Calculated properties

formula  space group  system  theory  density of states within about 0.4 eV of the Fermi level [states/eV per atom]
cubic LaScNi₄  No. 216  neutral nickel monovacancy, 24-atom simulation cell  DFT (PBEsol)  0.733
monoclinic Mg₅In₂Ga  No. 12  -  r²SCAN+SOC  0.342